{"formula": "4H-SiC", "sg": "P63mc", "case": "pair made of a vacancy on the Si sublattice and H at an interstitial site (V(Si)–H(i)), 4H polytype, charge -2, spin 1/2, on the quasi-cubic site of Si, about C1 symmetry, nucleus: C with 4 Si at 1.87 to 1.90 Å, 2.91 Å from the atom with the most spin", "xc": "r2SCAN on HSE06 geometries", "remark": "in a test radical the isotropic part was over 25% off the all-electron value", "isotropic ¹³C hyperfine coupling a [MHz]": 18.5, "axial ¹³C hyperfine coupling b (A∥ = a + 2b) [MHz]": 4.57}